At the r²SCAN+U level, Y₂Mn₂O₅ [Cm, No. 8] shows a ρ of 4.78 g/cc and a formation energy with respect to competing phases of 141 meV atom⁻¹.
At the r²SCAN+rVV10 level, Ag₃SbS₄ [I4̄2m, No. 121] shows a magnetization M of 0.00 μ_B/atom.